transition-state theory on HSE06-D3(BJ)//r2SCAN+rVV10 run on OH-terminated SiO2(101) (α-cristobalite, single silanols, 4.9 OH nm⁻²), etch step (*O)3ZrF + H2O(g) → (*O)2ZrF(OH)···*OH (H2O adding across the Zr-O back bond; Zr in place of the reacting Si atom), A_cell = 1.63 nm² (remark: r2SCAN+rVV10 missed its lab check on barriers) finished: log10 of the rate of crossing the barrier in s⁻¹ (from the gas at 1 Torr, per free site, 250 °C) = 3.7, log10 of the rate of crossing the barrier in s⁻¹ (from the gas at 1 Torr, per free site, 600 °C) = 3.2, log10 of the rate constant of crossing the barrier in s⁻¹ (from the adsorbed state, 25 °C) = 0.7, log10 of the rate constant of crossing the barrier in s⁻¹ (from the adsorbed state, 250 °C) = 6.0, log10 of the rate constant of crossing the barrier in s⁻¹ (from the adsorbed state, 600 °C) = 8.8